Formula  Symmetry  System  Theory  Remark  Result  measured
Zr8Fe3Ni  P422  -  PBEsol  without LO-TO splitting  top optical phonon 259 cm-1  -
rock-salt CaO  Fm-3m  +1.6% uniaxial strain along [110]  TPSSh  -  computed band gap 4.65 eV  unstrained CaO (NaCl type, Fm-3m): band gap 7.0 eV (approximate value)